Compound & Method & Remark & Static permittivity of the film's bulk crystal along the normal & Electronic permittivity of the film's bulk crystal along the normal \\
\hline
trigonal GeO2(10-10)/face-centered cubic Pt(111) interface & r²SCAN+rVV10 & this method missed its lab check & 6.02 & 2.99 \\
polar orthorhombic ZrO2(100)/fcc Cu(100) interface & r²SCAN+rVV10 & this method missed its lab check & 21.5 & 4.96 \\